Cl6 H1 K1 Ru1 [P-1, #2]
functional: r2SCAN+rVV10
me* at 8° from [101]: 2.6 m_0
effective electron mass at 10° to the b* axis: 12 m_0